Crystal & Space group & Theory & Transverse speed of sound in a polycrystal [km/s] & Elastic Debye temperature [K] \\
\hline
CsSnF$_{2}$Br & Cm & DFT-PBEsol & 0.987 & 106.3 \\
Mn$_{2}$Co$_{3}$Ge & P$\bar{3}$m1 & DFT-PBEsol & 3.495 & 518.6 \\